Simulation summary

We ran LAK on r2SCAN geometries on an In atom (neighbours O at 2.13, 2.13, 2.21, 2.21, 2.27 and 2.32 Å; nearest metal Ga at 3.04 Å; 3.41 Å from the defect) at an O vacancy (charge +1; the missing O was bonded to 1 In, 1 Ga and 1 Zn; nearest metals Ga at 1.9 Å, Zn at 2.0 Å, In at 2.6 Å, In at 3.1 Å and Ga at 3.4 Å) in amorphous In-Ga-Zn oxide (In:Ga:Zn = 1:2:1) (remark: not checked against measurements; a learned potential made the glass; the isotropic part lacks core polarization; this form is never the stable one in HSE06) and found that its A_iso(¹¹⁵In) is 54.0 MHz, its smallest-magnitude eigenvalue of the In-115 hyperfine matrix is 53.8 MHz, its ¹¹⁵In hyperfine interaction along the principal axis of second-strongest coupling is 54.1 MHz and its strongest principal hyperfine coupling to the indium-115 nucleus is 54.2 MHz.

When gaseous LiBr (name: lithium bromide) is calculated with binary-encounter-Bethe (BEB) theory on Hartree-Fock orbitals with an ωB97M-V threshold (remark: not checked against measurements), the total electron-impact ionization cross section at the peak is 7.51 Å² and the electron ionization (EI) cross-section peak energy is 49 eV.

We ran r2SCAN+rVV10 on a surface Zn atom (bonded to 3 O, and to Br of the adsorbate; 1.5 Å below the adsorbate-free surface's top heavy atom; one of 2 alike) beside reacted HBr (split into Br (on Zn) and H (on O)) on bare amorphous InGaZnO4 (coverage 0.86 per nm²) (remark: one small patch, and a learned potential made the glass; other products may be lower) and found that its smallest bond length d(Zn–O) is 1.95 Å, its length of the longest zinc–oxygen bond is 2.05 Å and its r(Zn_surf–Br_ads) is 2.44 Å.

When a neutral Si atom on Ga's site in GaN(11-20) clean surface (in-plane supercell area 1.14 nm²) is calculated with rev-vdW-DF2//r2SCAN+rVV10 (remark: r2SCAN+rVV10 missed its lab check; the reference has a trapped carrier, so it depends on that one's depth), the segregation energy from the fifth atomic layer to the top atomic layer (negative if favourable) is -0.42 eV, the segregation energy from the fifth atomic layer to the second atomic layer (negative if favourable) is -0.60 eV, the energy change on moving the solute from the fifth to the third atomic layer (negative if favourable) is -0.33 eV and the segregation energy from the fifth atomic layer to the fourth atomic layer (negative if favourable) is -0.15 eV.

We ran r2SCAN+rVV10 on a 5-atom Ta cluster on hydroxylated α-Al2O3(0001), with 15.3 bridging OH per nm² (lowest form found, unreacted with the surface) (remark: this method missed its lab check; rests on an intact structure that is metastable against reacting with the surface) and found that its cluster binding energy per atom vs. separated adatoms on the surface (positive = bound) is 3.56 eV, its reaction energy for cluster(N) → cluster(N−1) + isolated adatom, all adsorbed is 5.18 eV, its E/atom above the bulk metal is 3.25 eV, its average energy per atom needed to remove all atoms of the cluster from the surface to vacuum as free atoms is 5.06 eV and its ΔE of fission into supported clusters of size 3 and 2 is 6.92 eV.

When interstitial O in Mo (Im-3m) is calculated with DFT-r2SCAN (remark: not checked against measurements), the relative formation energy of O (most stable site = 0) is 0.00 eV.

When a bilayer of WSSe (S-W-Se from the bottom) on MoSe2 in AbA AcA stacking (stacking listed bottom to top, anions in uppercase, layers strained to a common in-plane lattice constant) is calculated with DFT (LDA) (remark: not checked against measurements), the energy measured from that of the AbA BaB registry is 70.96 meV per unit cell, the van der Waals gap (distance between facing atomic planes) is 3.677 Å and the electrostatic potential step Δφ across the slab (vacuum above minus below) is 648.9 mV.

We ran HSE06//r2SCAN+rVV10 on the reaction O(surface) + F2(g) → 2 F(surface) + 1/2 O2(g) on alpha-cristobalite SiO2(101) initially bearing 4.9 × 10¹⁴ F/cm², with one O replaced by 2 F at each of 1.2 × 10¹⁴ sites/cm² (1.63 nm² slab cell) (remark: not checked against measurements) and found that its mean energy change of the reaction on going from zero to this coverage is -3.90 eV.

When Pb on Zr's site in monoclinic ZrO2 (P21/c) (in its lowest form at each charge) is calculated with DFT-r2SCAN (remark: not checked against measurements), the defect relaxation volume for q = 0 is 4.1 Å³, the rate of change of formation energy with (001) in-plane biaxial tensile strain at charge 0 is -57 meV/% and the ∂E_form/∂ε for [100] uniaxial loading with free lateral relaxation, tensile strain positive, charge 0 is -14 meV/%.

We ran PBE0-D3(BJ)//ωB97X-D3(BJ) on dissociative electron attachment to gas-phase TeO2Br yielding O⁻ and TeOBr (remark: not checked against measurements) and found that its thermochemical threshold at 0 K is 1.00 eV.

When the gas-phase reaction Si(CH3)2(N(CH3)2)2 + cyclo[OSiH2OSiH2OSiH2] → Si(CH3)2(N(CH3)2)(OSiH2OSiH2OSiH2N(CH3)2) (second reactant: a molecular model of a siloxane ring of three Si; surface modeled: silica) is calculated with ωB97X-D3(BJ), the Δ_rS(298 K, 1 bar) is -166.9 J/(mol K) and the change in zero-point energy on reaction is 5.7 kJ mol⁻¹.

We ran PBE0-D3(BJ)//ωB97X-D3(BJ) on fragmentation of a free BiBr molecule into the Bi⁻ anion and atomic bromine upon electron capture (remark: not checked against measurements) and found that its thermochemical threshold at 0 K is 1.61 eV.

When the reaction BH2* → BH* + H* (decomposition of an adsorbed fragment; the group's H moves to a surface C atom that is bonded to its site) at two bonded surface atoms (Si-BH2 and bare C) on otherwise H-covered 4H-SiC(11-20) (1.07 nm² cell) is calculated with ωB97M-V//r2SCAN+rVV10 (remark: not checked against measurements; other bonds change too; the initial surface has a lower form; the surface rearranged as it relaxed), the reaction energy is -0.03 eV.

We ran DFT-r2SCAN on the N_{Ga} defect in α-GaN (charge 0, C3v symmetry, local vibrational mode: the 4th highest of 4 found about its light atoms, 2-fold degenerate, in a phonon gap) (remark: its lab check passed, but had no case like this; the structure may be metastable in r2SCAN; further local modes may be missing; may depend on the cell's size and k-points) and found that its harmonic vibrational frequency is 368 cm-1 and its harmonic wavenumber after ¹⁴N → ¹⁵N isotopic substitution at the defect N atom is 365 cm-1.

When the reaction HCl* → Cl* + H* on Al/Sc-terminated Al3Sc(111) precovered with 8.6 Cl per nm² (slab cell with a surface area of 1.16 nm²) is calculated with RPBE//rev-vdW-DF2 (remark: not checked against measurements), the surface reaction energy ΔE, each adsorbate in its own cell is -0.82 eV.

When AlHMe2 adsorbed on bare TiN(100) (coverage 0.86 per nm², intact) is calculated with r2SCAN+rVV10, the net Bader charge of the adsorbate is 0.07 e and the adsorbate-induced work-function shift, Δφ is 0.22 eV.